At the DFT (r2SCAN) level, the Σ43 (335)[1-10] symmetric tilt grain boundary in bcc Mo shows a minimum Mo–Mo separation of 2.44 Å.